Computed values

Q: What does DFT-PBE give for Pd3 Rh1 (Pm-3m)?
A: The Poisson's ratio (Voigt–Reuss–Hill average) is 0.341, the polycrystalline longitudinal elastic wave velocity vl is 4.869 km s⁻¹, the transverse wave speed cT in a polycrystalline solid is 2.391 km s⁻¹ and the Debye temperature derived from elastic moduli is 324.0 K.

Q: What does HSE03 give for PZT 50/50 (R3m)?
A: The theoretical lowest direct band-gap energy E_dir is 4.038 eV.

Q: What does PBEsol+U give for cobalt(II) fluoride (P42/mnm)?
A: The magnetic moment per atom is 0.00 μB per atom.

Q: What does PET-OMat-S (machine-learned potential) give for Si2 Ti1 Zr1 (P21/m) ((100) plane strained biaxially by +1%)?
A: The E_strain is 2.942 meV/atom and the mean in-plane stress (negative in compression) is 2.815 GPa.

Task: estimate the GW (G₀W₀@PBE) result for half-Heusler TiFeTe.
Answer: theoretical band gap Eg 1.21 eV

Q: What does rev-vdW-DF2 give for Cl1 Cr1 P1 (P-6m2) (2 GPa)?
A: The density of states within about 0.2 eV of the Fermi energy is 0.744 states/eV per atom, the spin polarisation near the Fermi level is 75.29 % and the largest local magnetic moment (spin contribution) is 3.656 μB.

Task: estimate the MACE-MPA-0 (machine-learned potential) result for half-Heusler TaFeSb (F-43m) (remark: without LO-TO splitting).
Answer: top zone-centre optical mode 189 cm⁻¹

Task: estimate the PBE+D3(BJ) result for a two-dimensional crystal of gallium telluride.
Answer: VBM depth below vacuum 5.32 eV

Task: estimate the DFT-PBEsol result for B2 LuAu (Pm-3m) (on the lattice of YAu).
Answer: bulk modulus K 80 GPa

Task: estimate the DFT (LDA) result for Ga1 Hg3 (P63/mmc).
Answer: formation energy per atom -0.10 eV per atom

Task: estimate the DFT (r2SCAN) result for B20 MnSi (P213) (-0.75% biaxial strain in the (001) plane).
Answer: density of states within about 0.2 eV of the Fermi energy 0.495 states/eV per atom, spin polarisation near the Fermi level 10.85 % and largest local magnetic moment (spin contribution) 1.994 μB
As measured, unstrained MnSi (cubic B20, P213) has an ordered moment of 0.4 μB (for Mn, helimagnetic ordered state).

Task: estimate the DFT (r2SCAN) result for Ba2 O3 (I41md).
Answer: atomic volume 19.2 Å³ per atom

Q: What does DFT (LDA) give for Hg1 Te7 Zn6 (R3m)?
A: The atomic volume is 28.7 Å³ per atom.

Q: What does DFT (LDA) give for Cs2Mg3N2S (P6/mmm)?
A: The crystal density is 2.739 g cm⁻³, the mean nearest-neighbour distance is 2.468 angstrom, the length of lattice vector a is 6.493 angstrom, the lattice parameter c is 6.623 angstrom and the avg. NN distance at the Mg site (2 neighbors) is 1.874 angstrom.

Q: What does DFT-PBE give for Ba3 Hf2 O12 Sr1 Zr2 (I4mm)?
A: The CBM effective mass is 0.49 m0.

Q: What does DFT-PBE give for S1 Se1 Si1 (I212121) (fixed GeSSe cell)?
A: The theoretical lowest direct band-gap energy E_dir is 2.507 eV.